Computed values

We ran PET-OMAD-S (machine-learned potential) on a neutral Te vacancy defect (VTe) (site 5 of 5) in Bi$_2$Sb$_2$STe$_5$ (space group #1) (30-atom cell, μ$_i$ = μ$_i$(pure element)) and found that its ΔE$_f$ is 1.2 eV. When a neutral Zn vacancy in B2 AuZn (space group Pm-3m) (32-atom cell) is calculated with GGA-PBE, the mean outward displacement of first-shell atoms from the defect site is -0.050 angstrom and the largest displacement of a host atom is 0.050 angstrom. When a neutral Ti vacancy in tetragonal SrTiO3 (space group I4/mcm) (30-atom cell, from the pure elements) is calculated with PET-OMat-S+D3(BJ) (machine-learned potential), the ΔE$_f$ is 14.9 eV. When BaAg$_2$HfO$_4$ (space group #12) is calculated with GGA-PBEsol, the average volume per atom is 17 Å^3/atom. When a two-dimensional crystal of Cr$_2$F$_3$Cl$_3$ (space group #146) (2L) is calculated with rev-vdW-DF2 (remark: doubtful), the electron affinity (EA) is 5.0 eV. We ran r²SCAN on TiNb$_3$C$_2$N$_2$(11$\bar{2}$0) (space group #187) (6.1 Å thick) and found that its DOS near E$_F$ (about ±0.2 eV) is 0.417 states/eV per atom. When the (110) surface of AlSb (space group F-43m) (11.0 Å film) is calculated with GGA-PBEsol (remark: doubtful: it includes the strain energy of another functional's geometry), the γ$_{surf}$ is 0.6 J/m2. We ran revPBE on a neutral As vacancy (site 2 of 5) in In2Ga3As5 (space group Cm) (30-atom cell, from the pure elements) (remark: doubtful: it includes the strain energy of another functional's geometry) and found that its ΔE$_f$ is 1.7 eV. When Pb2Sn2Te3Se (space group I4/mmm) is calculated with rev-vdW-DF2 (remark: doubtful: it includes the strain energy of another functional's geometry), the enthalpy of formation is -0.4 eV per atom. When CdHg$_5$Se$_3$S$_3$ (space group #6) is calculated with SevenNet-0+D3(BJ) (machine-learned potential), the average volume per atom is 28 Å^3/atom. We ran HSE06 on Pb incorporated on the In sublattice (PbIn) in InGa$_3$Se$_3$S (space group #156) (1-in-4 replacement) (remark: doubtful: the step to a band edge, which was taken from another method's bands, may not hold here) and found that its computed energy gap between occupied and unoccupied states is 0.000 eV. We ran PET-OMat-S+D3(BJ) (machine-learned potential) on Zr$_2$Pt$_2$GeSi(11$\bar{2}$0) (space group #160) (6.5 Å thick) and found that its γ$_{surf}$ is 2.3 J/m2. We ran SevenNet-0 (machine-learned potential) on HfZrO$_4$ (space group #88) and found that its average volume per atom is 12 Å^3/atom. When a neutral Sr-on-Ca antisite in SrCaTi2O6 (space group I-42m) (40-atom cell, from the pure elements) is calculated with GGA-PBE, the ΔE$_f$ is 0.0 eV. We ran GGA-PBEsol on zincblende BP(1 1 0) (space group #216) (8.0 Å thick) and found that its ionization potential is 5.7 eV. When Cu$_2$SeBr(11$\bar{2}$0) (space group #160) (3.9 Å thick) is calculated with PBE+D3, the electron work function is 5.6 eV. When TaNb$_3$O$_8$ (space group #65) is calculated with SevenNet-l3i5 (machine-learned potential), the enthalpy of formation is -2.5 eV per atom. We ran GGA-PBE on CaPt$_5$ (space group #191) and found that its DOS near E$_F$ (about ±0.4 eV) is 0.662 states/eV per atom. We ran GGA-PBE on ZnSiN$_2$ (space group #156) and found that its bulk modulus B is 167 GPa. We ran HSE06 on a (001) film of HfNi4As2 (about 8 Å thick (on the ordered crystal's own axes), with Pt for the outermost Ni) and found that its electron work function is 5.0 eV. We ran GGA-PBEsol on K$_2$PdF$_4$(0 0 1) (space group #139) (12.8 Å thick) (remark: doubtful) and found that its DOS near E$_F$ (about ±0.2 eV) is 0.232 states/eV per atom. We ran vdW-DF-C09 on Bi incorporated on the Pb sublattice (BiPb) (site 2 of 2) in Pb$_2$SnI$_6$ (space group #156) (1-in-8 replacement) (remark: doubtful: it includes the strain energy of another functional's geometry) and found that its substitution energy E$_{sub}$ is 1.9 eV. When γ-TiCu(1 0 0) (space group #129) (7.8 Å thick) is calculated with r²SCAN (remark: doubtful: it includes the strain energy of another functional's geometry), the γ$_{surf}$ is 2.3 J/m2. When rock-salt AlAs (space group Fm-3m) is calculated with LDA, the DOS near E$_F$ (about ±0.4 eV) is 0.360 states/eV per atom. We ran GGA-PBE on the (11-20) surface of Al2AsSb (space group R3m) (12.7 Å film) and found that its γ$_{surf}$ is 0.6 J/m2. When ZrTiNbN$_3$ (space group #44) is calculated with rev-vdW-DF2 (remark: doubtful: it includes the strain energy of another functional's geometry), the enthalpy of formation is -1.7 eV per atom. When AlIn$_3$Ga$_4$O$_{12}$ (space group #164) is calculated with GGA-PBE, the ρ$_{calc}$ is 6.062 g/cc, the average nearest-neighbour interatomic distance is 2.001 angstrom, the unit-cell parameter a is 3.307 angstrom, the lattice parameter c is 24.37 angstrom, the average nearest-neighbor distance around In (CN = 6) is 2.203 angstrom and the average nearest-neighbor distance around Al (CN = 6) is 2.096 angstrom. We ran PET-OMAD-S (machine-learned potential) on P incorporated on the As sublattice (PAs) in B$_2$AlAsSb$_2$ (space group #156) (1-in-4 replacement) and found that its substitution energy E$_{sub}$ is -0.6 eV. When an I dopant on a S site (site 1 of 4) in molybdenum rhenium sulfide Mo3ReS8 (space group No. 25) (1 in every 16 substituted) is calculated with r2SCAN+rVV10 (remark: doubtful: it includes the strain energy of another functional's geometry), the substitution energy E$_{sub}$ is 1.5 eV. We ran r²SCAN on Zr incorporated on the Hf sublattice (ZrHf) in Hf$_2$AuAl$_3$ (space group #166) (25% Zr-doped) and found that its DOS near E$_F$ (about ±0.4 eV) is 0.584 states/eV per atom. We ran LDA on zincblende AlN(1 1 0) (4.7 Å thick) and found that its ionization potential is 5.3 eV. Experimentally, AlN (P63mc) has an ionisation energy of 9.5 eV (air-exposed epitaxial film, unchanged after sputter and anneal, synchrotron ARUPS). When Cs$_2$SnGeBr$_4$Cl$_2$ (space group #47) is calculated with PET-OMat-S (machine-learned potential), the average volume per atom is 37 Å^3/atom.